Calculated properties

Task: estimate the PBEsol ΔSCF on r2SCAN+rVV10 geometries result for a surface Rh atom (bonded to H and 9 Rh, and to Se of the adsorbate; 0.1 Å above the adsorbate-free surface's top heavy atom; one of 2 alike) beside reacted H2Se (split into Se (on Rh) and 2 × H (on Rh)) on bare Rh(111) surface (adsorbed at a surface density of 1.01 × 10¹⁴ per cm²) (remark: its lab check passed, but had no case like this; other products may be lower).
Answer: Rh 3d5/2 core-electron binding energy (CEBE) from EF on a scale anchored to one measured line 307.04 eV and rhodium 3d5/2 core-electron binding energy shift (ΔCEBE) from the same level in the substrate -0.17 eV